First-principles data

Compound, Symmetry, Case, measured, Method, Remark, Result
Mg2O4Si, P-3m1, under biaxial strain of +2% in the (0001) plane, "unstrained Mg2O4Si (olivine, Pnma): static permittivity 6", PBEsol, -, static dielectric constant 9
Ca2O7Sb2, C2/m, -, -, r²SCAN+D3(BJ), -, electron effective mass 0.49 electron masses
BeCd3Mg2Te6, P3m1, -, -, TASK, -, hole mass (harmonic mean over directions) 0.412 m_e
AsB2Sb, R3m, "ε = +3% along [1-100], all other strain components zero", -, HSE12s, -, calculated smallest direct gap 1.647 eV
Ag3Zn, I4/mmm, -, -, vdW-DF3-opt2, -, calculated band gap 0.0 eV
InIr2Sc, P4/mmm, -, -, r2SCAN, -, phonon-limited resistivity at 300 K 11 μΩ cm
Al2AsGaN2, P21, -, -, PET-OMAD-S (machine-learned potential), -, volume 14 Å³ per atom
BNb2, R-3m, with the lattice vectors of Zr2B, -, r²SCAN+rVV10+SOC, -, density of states within about 0.2 eV of the Fermi level 1.118 states/eV per atom
AlAuZr, P63mc, with the lattice vectors of ZrAuGa, -, r2SCAN, doubtful, resistivity from phonons at 300 K (in the basal plane) 39.83 μΩ cm; resistivity from phonons at 300 K (along c) 90.79 μΩ cm; electron-phonon coupling constant λ 0.235; electrons' mean free path at 300 K 17.90 nm
Al4P3Sb, Amm2, -2.4% strain applied along the [100] axis, -, B3PW91, -, calculated smallest direct gap 1.356 eV
Cd2HgSTe2, Imm2, -, -, Stillinger-Weber (force field), -, bulk modulus 48 GPa
Ca3La2, R-3m, -, -, SOGGA, -, formation energy 0.0 eV per atom